Relaxed structures from a DFT study of these cases:
- tris(tert-butoxy)(hydroxy)silane adsorbed on a full inhibitor layer of (dimethylamino)trimethylsilane (bound by SiMe3(NMe2) + H* → SiC3H9* + C2H7N; 2.8 per nm²) on amorphous SiO2 with 4.1 OH per nm²
- the reaction OH* + Si(OH)(OtBu)3 → C12H27O4Si* + H2O (Si(OH)(OtBu)3 = tris(tert-butoxy)(hydroxy)silane) at a full inhibitor layer of (dimethylamino)trimethylsilane (bound by SiMe3(NMe2) + H* → SiC3H9* + C2H7N; 2.8 per nm²) on amorphous SiO2 with 4.1 OH per nm²
- the reaction Si(OH)(OtBu)3 → C12H27O4Si* + H* (by O-H scission, and then H2O leaves to the gas; Si(OH)(OtBu)3 = tris(tert-butoxy)(hydroxy)silane) at a full inhibitor layer of (dimethylamino)trimethylsilane (bound by SiMe3(NMe2) + H* → SiC3H9* + C2H7N; 2.8 per nm²) on amorphous SiO2 with 4.1 OH per nm²
- the reaction O-[C3H9Si]* + Si(OH)(OtBu)3 → O-Si(OtBu)3* + [C3H9Si]OH (Si(OH)(OtBu)3 = tris(tert-butoxy)(hydroxy)silane) at a full inhibitor layer of (dimethylamino)trimethylsilane (bound by SiMe3(NMe2) + H* → SiC3H9* + C2H7N; 2.8 per nm²) on amorphous SiO2 with 4.1 OH per nm²
- tris(tert-butoxy)(hydroxy)silane adsorbed on a full inhibitor layer of (dimethylamino)trimethylsilane (bound by SiMe3(NMe2) + H* → SiC3H9* + C2H7N; 2.8 per nm²), less one molecule per cell, on amorphous SiO2 with 4.1 OH per nm²
- the reaction OH* + Si(OH)(OtBu)3 → C12H27O4Si* + H2O (Si(OH)(OtBu)3 = tris(tert-butoxy)(hydroxy)silane) at a full inhibitor layer of (dimethylamino)trimethylsilane (bound by SiMe3(NMe2) + H* → SiC3H9* + C2H7N; 2.8 per nm²), less one molecule per cell, on amorphous SiO2 with 4.1 OH per nm²
- the reaction Si(OH)(OtBu)3 → C12H27O4Si* + H* (by O-H scission; Si(OH)(OtBu)3 = tris(tert-butoxy)(hydroxy)silane) at a full inhibitor layer of (dimethylamino)trimethylsilane (bound by SiMe3(NMe2) + H* → SiC3H9* + C2H7N; 2.8 per nm²), less one molecule per cell, on amorphous SiO2 with 4.1 OH per nm²
- the reaction O-[C3H9Si]* + Si(OH)(OtBu)3 → O-Si(OtBu)3* + [C3H9Si]OH (Si(OH)(OtBu)3 = tris(tert-butoxy)(hydroxy)silane) at a full inhibitor layer of (dimethylamino)trimethylsilane (bound by SiMe3(NMe2) + H* → SiC3H9* + C2H7N; 2.8 per nm²), less one molecule per cell, on amorphous SiO2 with 4.1 OH per nm²

They can include metastable forms and reference structures, such as a clean host or a free molecule. Learned potentials proposed many of the starting structures, and made any amorphous part.

A slab (C18H54O63Si32), relaxed in r2SCAN+rVV10 with the first 34 atoms held:
167
Lattice="12.0481 0 0 -0.1842 12.0409 0 0 0 30" pbc="T T F"
H 6.495 8.504 6
H 1.397 2.37 6.221
H 5.891 4.253 6.189
H 11.44 11.547 6.235
O 0.269 11.591 6.618
O 0.771 2.226 6.933
O 8.161 3.645 7.092
H 10.633 4.226 7.212
Si 6.606 3.958 7.436
Si 6.571 8.685 7.449
Si 0.771 0.764 7.654
O 7.192 10.182 7.744
H 2.94 4.14 7.884
Si 9.444 3.98 8.027
O 5.941 2.668 8.148
O 7.549 7.546 8.092
O 5.076 8.57 8.086
O 2.237 0.405 8.21
O 6.488 5.182 8.481
O 9.145 0.083 8.704
O 11.695 0.874 8.784
O 9.067 5.368 8.81
O 3.884 10.753 8.875
O 9.703 2.679 8.951
Si 7.654 6.183 8.968
Si 7.948 10.878 9.001
Si 3.326 0.06 9.346
Si 10.2 1.178 9.301
Si 4.285 9.267 9.312
O 8.806 9.659 9.647
O 2.968 8.441 9.835
O 6.863 11.426 10.101
O 5.329 9.28 10.562
O 2.308 11.819 10.685
Si 3.023 4.302 9.329
O 3.069 5.896 9.474
O 4.483 1.155 9.664
Si 5.374 2.508 9.677
O 4.377 3.726 9.998
O 1.784 3.626 10.132
O 7.29 6.448 10.516
Si 2.864 7.026 10.578
O 6.534 2.636 10.836
O 10.333 1.07 10.896
Si 9.164 9.457 11.223
O 1.413 6.785 11.256
O 10.656 9.964 11.481
Si 1.292 3.327 11.648
O 11.722 3.254 11.562
O 4.114 7.068 11.621
O 8.987 7.941 11.731
Si 7.095 11.491 11.72
Si 10.479 2.298 11.932
O 9.07 3.157 11.856
Si 4.969 8.427 11.937
O 7.974 0.862 12.035
Si 7.605 2.422 12.044
Si 7.645 7.064 11.962
Si 1.932 0.299 12.093
O 8.135 10.336 12.101
O 1.944 1.927 12.169
O 0.239 11.834 12.247
O 6.402 7.962 12.518
O 1.698 4.578 12.624
Si 1.176 6.124 12.721
Si 11.427 10.574 12.755
O 5.855 11.414 12.764
O 4.026 9.323 12.899
O 7.934 5.904 13.034
O 2.6 11.61 13.248
O 11.701 6.163 13.275
O 0.335 9.368 13.251
O 10.746 1.753 13.414
O 7.165 2.775 13.573
H 9.386 3.872 13.565
O 1.95 7.167 13.715
Si 3.299 10.329 13.947
O 10.406 11.168 13.872
Si 1.155 8.469 14.324
Si 5.847 11.418 14.419
Si 10.316 0.614 14.495
O 9.419 4.257 14.452
Si 8.592 5.664 14.5
H 0.628 2.885 14.643
O 8.759 0.902 14.796
H 2.074 1.891 14.821
Si 11.29 6.509 14.84
O 9.702 6.812 14.828
Si 7.473 1.876 14.934
H 5.921 7.435 14.892
O 2.281 9.477 14.891
O 4.381 10.971 14.928
O 6.217 0.863 15.013
O 6.883 10.357 15.012
O 0.058 7.838 15.336
C 1.331 2.473 15.37
H 4.545 8.266 15.642
H 11.213 4.507 15.713
O 7.537 5.767 15.696
O 11.163 0.763 15.837
H 1.843 3.318 15.828
H 6.783 5.183 15.83
O 11.735 5.31 15.831
C 5.57 7.92 15.798
H 4.42 2.565 16.137
H 3.892 5.039 16.174
O 7.583 2.761 16.258
H 8.829 8.289 16.331
Si 6.608 9.367 16.337
H 1.813 11.551 16.501
Si 0.417 1.431 16.615
H 5.535 7.167 16.587
H 8.902 9.971 16.828
C 8.333 9.045 16.937
C 4.262 2.519 17.215
C 3.707 4.964 17.248
C 1.423 0.013 17.282
H 3.225 2.235 17.392
H 2.643 4.769 17.4
H 9.712 6.54 17.44
H 4.514 9.912 17.529
H 5.56 11.318 17.537
H 7.724 0.003 17.55
H 4.9 1.737 17.63
O 5.931 4.238 17.626
C 5.553 10.231 17.627
H 10.972 3.095 17.733
H 3.944 5.925 17.708
H 0.571 11.315 17.733
H 9.216 0.918 17.782
Si 7.295 3.36 17.757
C 4.549 3.861 17.87
C 11.822 2.47 18.02
H 7.222 6.624 18.044
H 8.379 8.735 17.98
H 2.128 0.334 18.052
O 8.553 4.299 18.134
C 8.458 0.316 18.29
H 0.559 3.133 18.397
H 10.812 5.544 18.402
C 9.936 6.192 18.446
H 5.894 9.978 18.633
H 8.762 11.465 18.687
H 11.5 1.835 18.849
O 7.045 2.198 18.853
C 8.746 5.44 19.015
C 7.508 6.325 19.05
H 10.172 7.059 19.066
C 7.809 1.107 19.415
C 4.311 3.797 19.374
H 6.668 5.807 19.513
H 3.265 3.555 19.574
H 7.726 7.217 19.64
H 5.777 12.034 19.593
H 9.565 2.296 19.816
H 4.94 3.033 19.83
H 4.53 4.762 19.834
C 6.803 0.292 20.214
C 8.884 1.637 20.349
H 9.961 4.341 20.435
C 9.06 4.955 20.423
H 7.088 11.436 20.623
H 9.457 0.8 20.755
H 8.229 4.377 20.827
H 6.423 0.892 21.043
H 9.225 5.817 21.072
H 8.442 2.184 21.182
